First-principles data

Ag3 Bi8 Ca4 in P-4m2, neutral Bi antisite on the Ag site (site 2 of 3), 30-atom supercell by PBEsol -> maximum host-atom displacement 0.278 Å